Relaxed structures from a DFT study of Cu on Ga's site at the perfect basal screw dislocation in GaN (P63mc)

They can include metastable forms and reference structures, such as a clean host or a free molecule. Learned potentials proposed many of the starting structures, and made any amorphous part.

The defect in the perfect supercell (CuGa287N288, net moment 2 μB), relaxed in r2SCAN:
576
Lattice="16.5425 -15.5511 0 16.5425 15.5511 0 0 0 12.7345" pbc="T T T"
N 18.401 -13.545 0.041
Ga 14.709 -12.963 0.002
N 14.705 -11.01 0.004
N 20.229 -10.992 0.005
Ga 12.867 -10.372 0.001
Ga 18.383 -10.374 0.009
N 12.866 -8.418 0.001
N 18.381 -8.417 0.004
N 23.895 -8.416 0.001
Ga 9.189 -7.78 0
Ga 14.703 -7.779 0.002
Ga 20.218 -7.779 0.003
N 9.187 -5.826 0
N 14.703 -5.826 0.001
N 20.218 -5.825 0.001
N 25.733 -5.826 0
Ga 12.864 -5.188 0
Ga 18.38 -5.188 0.002
Ga 23.895 -5.187 0
N 12.864 -3.235 0
N 18.38 -3.234 0.001
N 23.895 -3.234 0
Ga 9.185 -2.596 -0.001
Ga 14.702 -2.597 0
Ga 20.218 -2.596 0
Ga 25.733 -2.596 -0.001
N 3.674 -0.649 -0.001
N 9.183 -0.643 0
N 14.702 -0.644 0
N 20.218 -0.643 0
N 25.733 -0.643 -0.001
Ga 7.344 -0.002 0
Ga 12.863 -0.006 0
Ga 18.38 -0.006 0
Ga 23.895 -0.005 0
N 12.864 1.948 0
N 18.38 1.947 -0.001
N 23.895 1.948 0
N 29.412 1.949 0.001
N 7.351 1.951 0.002
Ga 3.682 2.604 0.013
Ga 9.189 2.588 0.001
Ga 14.703 2.585 0
Ga 20.218 2.586 -0.001
Ga 25.734 2.587 0
N 9.19 4.541 0.001
N 14.703 4.538 -0.001
N 20.218 4.539 -0.001
N 25.733 4.541 0
Ga 7.352 5.181 0.002
Ga 12.865 5.177 0
Ga 23.895 5.179 0
N 12.864 7.13 -0.001
N 23.894 7.132 -0.001
Ga 9.19 7.772 0
Ga 14.703 7.766 -0.001
N 14.702 9.718 -0.001
N 15.627 -13.596 1.595
Ga 17.466 -12.946 1.607
N 11.947 -11.01 1.593
N 17.458 -10.992 1.606
Ga 15.621 -10.366 1.597
Ga 21.142 -10.363 1.598
N 10.108 -8.418 1.592
N 15.621 -8.413 1.594
N 21.139 -8.411 1.597
Ga 11.946 -7.78 1.593
Ga 17.461 -7.779 1.595
Ga 22.977 -7.776 1.594
N 6.43 -5.826 1.59
N 11.945 -5.826 1.592
N 17.46 -5.825 1.594
N 22.976 -5.824 1.592
Ga 10.107 -5.188 1.591
Ga 15.622 -5.188 1.593
Ga 21.137 -5.187 1.593
Ga 26.652 -5.188 1.591
N 4.587 -3.233 1.584
N 10.105 -3.234 1.591
N 15.621 -3.235 1.592
N 21.137 -3.234 1.592
N 26.652 -3.234 1.591
Ga 6.424 -2.594 1.588
Ga 11.944 -2.597 1.592
Ga 17.46 -2.597 1.592
Ga 22.976 -2.596 1.592
Ga 28.49 -2.597 1.59
N 0.919 -0.647 1.591
N 6.42 -0.64 1.589
N 11.943 -0.643 1.591
N 17.46 -0.644 1.592
N 22.976 -0.643 1.592
N 28.491 -0.643 1.59
Ga 4.577 0.008 1.591
Ga 10.105 -0.004 1.591
Ga 15.621 -0.006 1.592
Ga 21.137 -0.005 1.592
Ga 26.653 -0.004 1.591
Ga 32.169 0.006 1.576
N 10.107 1.949 1.592
N 15.622 1.947 1.591
N 21.138 1.948 1.591
N 26.653 1.949 1.592
N 4.6 1.957 1.601
Ga 6.436 2.591 1.595
Ga 11.946 2.586 1.592
Ga 17.461 2.585 1.591
Ga 22.976 2.587 1.591
Ga 28.492 2.588 1.592
N 6.436 4.544 1.595
N 11.946 4.539 1.592
N 17.461 4.538 1.591
N 22.976 4.54 1.591
Ga 10.109 5.179 1.592
Ga 15.622 5.176 1.591
Ga 21.137 5.177 1.591
Ga 26.652 5.179 1.592
N 10.109 7.133 1.592
N 15.622 7.128 1.591
N 21.137 7.13 1.59
Ga 11.947 7.77 1.591
Ga 17.46 7.766 1.59
Ga 22.974 7.771 1.591
N 11.947 9.724 1.591
N 17.46 9.718 1.589
Ga 15.624 10.36 1.588
Ga 21.134 10.363 1.587
N 15.625 12.314 1.585
Ga 17.466 12.956 1.569
N 18.383 -13.594 3.195
Ga 14.706 -12.961 3.186
N 14.703 -11.008 3.188
N 20.219 -11.003 3.188
Ga 12.865 -10.371 3.186
Ga 18.381 -10.363 3.193
N 12.865 -8.418 3.185
N 18.381 -8.411 3.189
N 23.895 -8.416 3.186
Ga 9.189 -7.78 3.183
Ga 14.703 -7.778 3.186
Ga 20.219 -7.775 3.188
N 9.187 -5.826 3.183
N 14.702 -5.825 3.186
N 20.218 -5.823 3.186
N 25.733 -5.826 3.183
Ga 7.349 -5.187 3.181
Ga 12.864 -5.188 3.184
Ga 18.379 -5.187 3.186
Ga 23.895 -5.187 3.184
N 7.346 -3.233 3.179
N 12.863 -3.235 3.183
N 18.379 -3.234 3.185
N 23.895 -3.234 3.184
N 29.412 -3.234 3.181
Ga 3.672 -2.593 3.178
Ga 9.185 -2.596 3.182
Ga 14.702 -2.597 3.184
Ga 20.218 -2.596 3.184
Ga 25.733 -2.596 3.183
N 3.675 -0.64 3.184
N 9.184 -0.643 3.182
N 14.702 -0.644 3.184
N 20.218 -0.643 3.184
N 25.734 -0.643 3.183
N 31.255 -0.641 3.175
Ga 1.845 0.009 3.169
Ga 7.346 -0.003 3.183
Ga 12.863 -0.005 3.183
Ga 18.38 -0.006 3.184
Ga 23.895 -0.004 3.183
Ga 29.412 -0.003 3.179
N 7.352 1.95 3.187
N 12.865 1.948 3.184
N 18.38 1.948 3.183
N 23.896 1.949 3.183
N 29.41 1.949 3.184
Ga 3.677 2.596 3.189
Ga 9.19 2.588 3.185
Ga 14.703 2.586 3.183
Ga 20.218 2.586 3.183
Ga 25.734 2.587 3.184
N 9.19 4.541 3.185
N 14.703 4.539 3.183
N 20.218 4.539 3.183
N 25.733 4.541 3.184
Ga 7.353 5.182 3.186
Ga 12.866 5.178 3.183
Ga 18.38 5.177 3.183
Ga 23.895 5.179 3.183
N 12.866 7.131 3.183
N 18.38 7.13 3.182
N 23.894 7.133 3.182
Ga 9.19 7.772 3.184
Ga 14.704 7.77 3.182
Ga 20.217 7.77 3.181
N 14.704 9.723 3.18
N 20.216 9.724 3.18
Ga 12.867 10.363 3.181
Ga 18.378 10.363 3.177
N 18.378 12.318 3.172
Ga 14.709 12.955 3.176
N 15.624 -13.601 4.778
Ga 17.462 -12.96 4.784
N 11.947 -11.01 4.777
N 17.461 -11.007 4.783
Ga 15.623 -10.37 4.78
Ga 21.138 -10.368 4.78
N 10.108 -8.418 4.775
N 15.622 -8.417 4.778
N 21.138 -8.416 4.779
Ga 11.946 -7.78 4.777
Ga 17.46 -7.777 4.78
Ga 22.976 -7.778 4.777
N 6.431 -5.826 4.773
N 11.945 -5.826 4.776
N 17.46 -5.824 4.778
N 22.975 -5.825 4.776
Ga 10.107 -5.188 4.775
Ga 15.621 -5.187 4.777
Ga 21.137 -5.186 4.777
Ga 26.652 -5.188 4.775
N 4.592 -3.234 4.77
N 10.105 -3.235 4.774
N 15.621 -3.234 4.776
N 21.137 -3.233 4.776
N 26.653 -3.234 4.774
Ga 6.43 -2.596 4.773
Ga 11.944 -2.597 4.775
Ga 17.46 -2.596 4.776
Ga 22.976 -2.596 4.776
Ga 28.492 -2.597 4.773
N 0.922 -0.64 4.765
N 6.43 -0.642 4.775
N 11.943 -0.643 4.775
N 17.46 -0.643 4.776
N 22.976 -0.643 4.775
N 28.494 -0.643 4.772
Ga 4.594 -0.002 4.775
Ga 10.105 -0.005 4.775
Ga 15.621 -0.006 4.776
Ga 21.138 -0.005 4.775
Ga 26.654 -0.004 4.774
Ga 32.169 -0.003 4.771
N 10.108 1.948 4.777
N 15.622 1.947 4.775
N 21.138 1.948 4.775
N 26.653 1.949 4.775
N 4.595 1.952 4.78
Ga 6.433 2.589 4.778
Ga 11.946 2.587 4.776
Ga 17.46 2.585 4.775
Ga 22.976 2.587 4.775
Ga 28.491 2.587 4.776
N 6.433 4.543 4.778
N 11.947 4.54 4.775
N 17.46 4.538 4.774
N 22.976 4.54 4.775
Ga 10.109 5.179 4.776
Ga 15.623 5.178 4.774
Ga 21.137 5.178 4.774
Ga 26.652 5.179 4.776
N 10.109 7.133 4.776
N 15.623 7.131 4.773
N 21.137 7.132 4.773
Ga 11.947 7.771 4.774
Ga 17.461 7.77 4.772
Ga 22.975 7.771 4.774
N 11.947 9.724 4.773
N 17.461 9.724 4.77
Ga 15.623 10.363 4.772
Ga 21.135 10.363 4.772
N 15.624 12.317 4.77
Ga 17.462 12.956 4.765
N 18.381 -13.602 6.375
Ga 14.706 -12.964 6.371
N 14.705 -11.011 6.371
N 20.218 -11.009 6.371
Ga 12.867 -10.372 6.369
Ga 18.38 -10.371 6.375
N 12.865 -8.419 6.368
N 18.38 -8.418 6.372
N 23.895 -8.418 6.369
Ga 9.189 -7.78 6.367
Ga 14.704 -7.78 6.37
Ga 20.218 -7.778 6.37
N 9.188 -5.827 6.367
N 14.703 -5.827 6.369
N 20.218 -5.825 6.369
N 25.733 -5.826 6.366
Ga 7.35 -5.188 6.365
Ga 12.864 -5.188 6.368
Ga 18.38 -5.187 6.37
Ga 23.895 -5.187 6.368
N 7.349 -3.235 6.365
N 12.863 -3.235 6.367
N 18.38 -3.234 6.368
N 23.895 -3.234 6.367
N 29.41 -3.235 6.365
Ga 3.674 -2.597 6.363
Ga 9.187 -2.597 6.366
Ga 14.702 -2.597 6.368
Ga 20.218 -2.596 6.368
Ga 25.734 -2.596 6.366
N 3.675 -0.643 6.365
N 9.187 -0.643 6.367
N 14.701 -0.644 6.367
N 20.218 -0.643 6.367
N 25.735 -0.643 6.366
N 31.25 -0.644 6.363
Ga 1.839 -0.004 6.363
Ga 7.35 -0.004 6.367
Ga 12.863 -0.006 6.367
Ga 18.379 -0.005 6.367
Ga 23.896 -0.004 6.367
Ga 29.411 -0.005 6.366
N 7.351 1.949 6.37
N 12.864 1.948 6.367
N 18.38 1.948 6.367
N 23.896 1.949 6.367
N 29.41 1.948 6.368
Ga 3.676 2.589 6.372
Ga 9.189 2.587 6.368
Ga 14.703 2.586 6.367
Ga 20.218 2.586 6.366
Ga 25.734 2.587 6.367
N 9.19 4.541 6.368
N 14.703 4.539 6.366
N 20.218 4.539 6.366
N 25.733 4.54 6.368
Ga 7.352 5.18 6.369
Ga 12.866 5.178 6.367
Ga 18.38 5.177 6.365
Ga 23.895 5.179 6.367
N 12.866 7.131 6.366
N 18.38 7.13 6.363
N 23.894 7.132 6.366
Ga 9.19 7.772 6.367
Ga 14.704 7.769 6.365
Ga 20.218 7.769 6.365
N 14.704 9.723 6.363
N 20.217 9.723 6.364
Ga 12.866 10.362 6.365
Ga 18.379 10.362 6.362
N 18.379 12.316 6.358
Ga 14.706 12.953 6.363
N 15.625 -13.605 7.962
Ga 17.462 -12.968 7.97
N 11.948 -11.011 7.961
N 17.462 -11.013 7.966
Ga 15.624 -10.374 7.964
Ga 21.137 -10.371 7.963
N 10.109 -8.419 7.959
N 15.623 -8.42 7.962
N 21.137 -8.418 7.962
Ga 11.947 -7.781 7.96
Ga 17.461 -7.78 7.963
Ga 22.975 -7.779 7.96
N 6.432 -5.827 7.957
N 11.945 -5.827 7.96
N 17.46 -5.826 7.961
N 22.975 -5.826 7.959
Ga 10.107 -5.189 7.959
Ga 15.622 -5.188 7.961
Ga 21.137 -5.187 7.96
Ga 26.652 -5.188 7.958
N 4.594 -3.237 7.954
N 10.105 -3.235 7.959
N 15.621 -3.235 7.96
N 21.137 -3.234 7.959
N 26.652 -3.235 7.958
Ga 6.43 -2.597 7.957
Ga 11.944 -2.597 7.959
Ga 17.46 -2.597 7.96
Ga 22.976 -2.596 7.959
Ga 28.49 -2.597 7.957
N 0.92 -0.647 7.953
N 6.43 -0.643 7.958
N 11.943 -0.644 7.96
N 17.46 -0.644 7.959
N 22.976 -0.643 7.958
N 28.492 -0.643 7.957
Ga 4.592 -0.004 7.957
Ga 10.105 -0.005 7.96
Ga 15.621 -0.006 7.959
Ga 21.138 -0.005 7.959
Ga 26.653 -0.005 7.958
Ga 32.167 -0.008 7.958
N 4.593 1.949 7.964
N 10.107 1.948 7.96
N 15.622 1.947 7.958
N 21.138 1.948 7.958
N 26.654 1.949 7.96
Ga 6.431 2.588 7.961
Ga 11.945 2.586 7.959
Ga 17.461 2.585 7.958
Ga 22.976 2.587 7.958
Ga 28.492 2.587 7.961
N 6.433 4.541 7.961
N 11.946 4.539 7.958
N 17.461 4.538 7.957
N 22.976 4.54 7.958
Ga 10.109 5.179 7.959
Ga 15.622 5.176 7.957
Ga 21.137 5.177 7.957
Ga 26.652 5.179 7.96
N 10.109 7.132 7.959
N 15.622 7.128 7.956
N 21.137 7.13 7.956
Ga 11.947 7.77 7.958
Ga 17.46 7.766 7.955
Ga 22.975 7.77 7.958
N 11.947 9.723 7.957
N 17.46 9.718 7.952
Ga 15.623 10.359 7.956
Ga 21.136 10.361 7.956
N 15.623 12.313 7.955
Ga 17.462 12.95 7.954
Ga 7.349 -5.188 9.55
N 29.407 -3.237 9.548
Ga 3.672 -2.602 9.546
Ga 25.733 -2.596 9.55
N 3.674 -0.647 9.546
N 25.733 -0.643 9.55
N 31.246 -0.647 9.549
N 14.703 4.538 9.55
N 20.218 4.539 9.549
Ga 18.38 5.176 9.549
N 12.864 7.13 9.55
N 18.38 7.128 9.547
N 23.894 7.132 9.55
Ga 14.703 7.766 9.548
Ga 20.219 7.766 9.548
N 14.702 9.718 9.545
N 20.22 9.718 9.547
Ga 12.866 10.361 9.548
Ga 18.381 10.351 9.543
N 18.383 12.298 9.537
Ga 14.704 12.95 9.548
N 18.38 -13.611 9.563
Ga 14.71 -12.968 9.557
N 14.706 -11.014 9.556
N 20.219 -11.01 9.555
Ga 12.868 -10.373 9.553
Ga 18.381 -10.373 9.558
N 12.866 -8.42 9.552
N 18.38 -8.419 9.555
N 23.895 -8.417 9.552
Ga 9.189 -7.78 9.551
Ga 14.704 -7.781 9.553
Ga 20.218 -7.778 9.553
N 9.188 -5.827 9.551
N 14.703 -5.827 9.552
N 20.218 -5.825 9.552
N 25.733 -5.826 9.55
Ga 12.865 -5.189 9.552
Ga 18.379 -5.188 9.553
Ga 23.895 -5.187 9.551
N 7.347 -3.234 9.551
N 12.864 -3.235 9.551
N 18.38 -3.234 9.552
N 23.895 -3.234 9.55
Ga 9.186 -2.597 9.551
Ga 14.702 -2.597 9.551
Ga 20.218 -2.596 9.551
N 9.183 -0.643 9.552
N 14.702 -0.644 9.551
N 20.218 -0.643 9.55
Ga 1.836 -0.017 9.558
Ga 7.345 -0.004 9.551
Ga 12.863 -0.006 9.551
Ga 18.38 -0.006 9.551
Ga 23.895 -0.005 9.55
Ga 29.41 -0.005 9.551
N 7.35 1.949 9.553
N 12.864 1.948 9.551
N 18.38 1.947 9.55
N 23.896 1.948 9.55
N 29.412 1.948 9.553
Ga 3.673 2.588 9.557
Ga 9.188 2.587 9.552
Ga 14.703 2.585 9.55
Ga 20.218 2.586 9.55
Ga 25.734 2.587 9.551
N 9.19 4.54 9.551
N 25.733 4.54 9.551
Ga 7.352 5.18 9.552
Ga 12.865 5.177 9.55
Ga 23.895 5.178 9.55
Ga 9.19 7.771 9.551
N 15.632 -13.611 11.149
N 11.948 -11.011 11.144
Ga 15.626 -10.373 11.147
Ga 21.14 -10.366 11.145
N 10.108 -8.419 11.143
N 15.624 -8.419 11.145
N 21.139 -8.413 11.144
Ga 11.946 -7.78 11.143
Ga 17.462 -7.78 11.147
Ga 22.976 -7.777 11.144
N 6.431 -5.827 11.141
N 11.945 -5.827 11.143
N 17.46 -5.826 11.145
N 22.976 -5.824 11.143
Ga 10.107 -5.188 11.142
Ga 15.622 -5.188 11.144
Ga 21.137 -5.188 11.144
Ga 26.652 -5.188 11.142
N 4.588 -3.238 11.14
N 10.106 -3.235 11.142
N 15.622 -3.235 11.143
N 21.137 -3.234 11.143
N 26.651 -3.235 11.142
Ga 6.424 -2.596 11.142
Ga 11.944 -2.597 11.143
Ga 17.46 -2.597 11.143
Ga 22.976 -2.596 11.142
Ga 28.49 -2.598 11.14
N 0.904 -0.705 11.114
N 6.42 -0.641 11.145
N 11.943 -0.643 11.143
N 17.46 -0.643 11.143
N 22.976 -0.643 11.142
N 28.49 -0.644 11.141
Ga 4.578 0.006 11.137
Ga 10.105 -0.005 11.143
Ga 15.621 -0.006 11.143
Ga 21.137 -0.005 11.142
Ga 26.652 -0.005 11.142
Ga 32.175 -0.017 11.146
N 10.107 1.948 11.143
N 15.622 1.947 11.142
N 21.138 1.948 11.142
N 26.653 1.949 11.143
N 4.593 1.955 11.149
Ga 6.431 2.59 11.145
Ga 11.945 2.586 11.143
Ga 17.461 2.585 11.142
Ga 22.976 2.586 11.142
Ga 28.492 2.587 11.144
N 6.434 4.543 11.144
N 11.946 4.539 11.142
N 17.461 4.538 11.141
N 22.976 4.539 11.142
Ga 10.108 5.179 11.143
Ga 15.622 5.175 11.141
Ga 21.138 5.176 11.142
Ga 26.652 5.179 11.143
N 10.108 7.132 11.143
N 15.621 7.128 11.141
N 21.137 7.129 11.141
Ga 11.947 7.769 11.142
Ga 17.46 7.764 11.139
Ga 22.975 7.77 11.142
N 11.947 9.723 11.141
N 17.459 9.715 11.136
Ga 15.618 10.351 11.139
Ga 21.134 10.359 11.14
N 15.613 12.298 11.139
Ga 17.454 12.928 11.127
Ga 17.471 -12.973 11.163
N 17.464 -11.012 11.15
Ga 7.349 -5.188 12.733
N 7.347 -3.234 12.733
N 29.407 -3.237 12.733
Ga 3.655 -2.597 12.726
N 31.245 -0.647 12.731
Cu 1.811 0.044 12.687
Ga 29.409 -0.005 12.732
Ga 18.38 5.176 12.733
N 18.38 7.128 12.732
Ga 20.218 7.766 12.732
N 20.218 9.718 12.731
Ga 18.378 10.349 12.729
Ga 12.866 10.361 12.733
N 18.374 12.297 12.723
Ga 14.704 12.949 12.729
